DFT results

| compound | symmetry | case | functional | remark | result |
|---|---|---|---|---|---|
| HfZrSb | I4/mmm | (001)-oriented surface | the study of adsorption in HSE06+D4 (starting from r2SCAN's structures) | - | ΔE_H* (HSE06+D4) -0.241 eV |
| zinc blende GeSi | F-43m | (110)-oriented surface | the study of adsorption in HSE06+D4 (starting from r2SCAN's structures) | - | ΔE_H* (HSE06+D4) -0.42 eV |
| Ta2NbRu | Fm-3m | (110)-oriented surface | the study of adsorption in HSE06+D4 (starting from r2SCAN's structures) | - | ΔE_H* (HSE06+D4) -1.19 eV |
| HfTiN | Cmmm | (100)-oriented surface | the study of adsorption in HSE06+D4 (starting from r2SCAN's structures) | - | ΔE_H* (HSE06+D4) -1.26 eV; ΔE_N* (HSE06+D4) -2.38 eV; HSE06+D4 adsorption energy difference (H minus N) 1.13 eV |
| Hf3ZnC2 | P63/mmc | (0001)-oriented surface | the study of adsorption in HSE06+D4 (starting from r2SCAN's structures) | - | ΔE_H* (HSE06+D4) -1.65 eV; ΔE_N* (HSE06+D4) -3.13 eV; HSE06+D4 adsorption energy difference (H minus N) 1.48 eV |
| Lu2Ag2Sn | P4/mbm | (201)-oriented surface | the study of adsorption in HSE06+D4 (starting from r2SCAN's structures) | - | ΔE_H* (HSE06+D4) -0.87 eV; ΔE_N* (HSE06+D4) -1.54 eV; HSE06+D4 adsorption energy difference (H minus N) 0.67 eV |
| Sn2OF2 | C2/m | (110) surface | the study of adsorption in HSE06+D4 (starting from r2SCAN+rVV10's structures) | - | ΔE_H* (HSE06+D4) 1.02 eV |
| Bi2Si3O9 | P63/m | (0001)-oriented surface | the study of adsorption in HSE06+D4 (starting from r2SCAN's structures) | - | ΔE_H* (HSE06+D4) 0.52 eV |
| Ca4As2Se | I-42d | (100)-oriented surface | the study of adsorption in HSE06+D4 (starting from r2SCAN's structures) | at this coverage | ΔE_H* (HSE06+D4) 0.85 eV |
| AgSb2As | P4mm | (001)-oriented surface | the study of adsorption in HSE06+D4 (starting from r2SCAN's structures) | - | ΔE_H* (HSE06+D4) 0.40 eV |
| 3C-carborundum | F-43m | (110)-oriented surface | the study of adsorption in HSE06+D4 (starting from r2SCAN's structures) | at this coverage | ΔE_H* (HSE06+D4) -1.10 eV |
| CuIn2AsTe2 | I-4m2 | (001)-oriented surface | the study of adsorption in HSE06+D4 (starting from r2SCAN's structures) | at this coverage | ΔE_H* (HSE06+D4) 1.40 eV |
| LaRu2B2 | Fddd | (101) surface | the study of adsorption in HSE06+D4 (starting from r2SCAN's structures) | - | ΔE_H* (HSE06+D4) -1.033 eV |
| GaAlSb2 | R3m | (11-20) surface | the study of adsorption in HSE06+D4 (starting from r2SCAN's structures) | at this coverage | ΔE_H* (HSE06+D4) 0.42 eV |
| Ag2CdSiSeS3 | Cm | (010) surface | the study of adsorption in HSE06+D4 (starting from r2SCAN's structures) | - | ΔE_H* (HSE06+D4) 1.05 eV |
| Ti4N | C2/m | (20-1)-oriented surface | the study of adsorption in HSE06+D4 (starting from r2SCAN's structures) | - | ΔE_H* (HSE06+D4) -1.525 eV |
| La6WO12 | R-3 | (0001)-oriented surface | the study of adsorption in HSE06+D4 (starting from r2SCAN's structures) | - | ΔE_H* (HSE06+D4) 0.294 eV |
| Zr2Ni2Si3 | Cmcm | (010)-oriented surface | the study of adsorption in HSE06+D4 (starting from r2SCAN's structures) | - | ΔE_H* (HSE06+D4) -0.11 eV; E_ads of CO (HSE06+D4) -1.48 eV; HSE06+D4 adsorption energy difference ΔE_H* − ΔE_CO* 1.37 eV |
| LaMgNi2 | Pmma | (001)-oriented surface | the study of adsorption in HSE06+D4 (starting from r2SCAN's structures) | - | ΔE_H* (HSE06+D4) -0.88 eV; ΔE_S* (HSE06+D4) -2.98 eV; HSE06+D4 adsorption energy difference (H minus S) 2.10 eV |
| CaRh3 | C2/m | (001)-oriented surface | the study of adsorption in HSE06+D4 (starting from r2SCAN's structures) | - | ΔE_H* (HSE06+D4) -0.81 eV |
| NbGaGe | Fdd2 | (110)-oriented surface | the study of adsorption in HSE06+D4 (starting from r2SCAN's structures) | - | ΔE_H* (HSE06+D4) -0.58 eV; ΔE_N* (HSE06+D4) -1.28 eV; HSE06+D4 adsorption energy difference (H minus N) 0.70 eV |
| BaAg2GeS4 | I-42m | (100)-oriented surface, slab: large | the study of adsorption in HSE06+D4 (starting from r2SCAN+rVV10's structures) | - | ΔE_H* (HSE06+D4) 1.13 eV |
| Ta3SiC | Cmcm | (130)-oriented surface | the study of adsorption in HSE06+D4 (starting from r2SCAN's structures) | - | ΔE_H* (HSE06+D4) -0.96 eV |
| InSbS3 | Cmc21 | (010)-oriented surface | the study of adsorption in HSE06+D4 (starting from r2SCAN+rVV10's structures) | - | ΔE_H* (HSE06+D4) 1.04 eV |
| TiNb5C4 | C2/m | (100)-oriented surface | the study of adsorption in HSE06+D4 (starting from r2SCAN's structures) | - | ΔE_H* (HSE06+D4) -1.32 eV |
| Sr3AlSb3 | Cmce | (001) surface | the study of adsorption in HSE06+D4 (starting from r2SCAN+rVV10's structures) | - | ΔE_H* (HSE06+D4) 1.00 eV |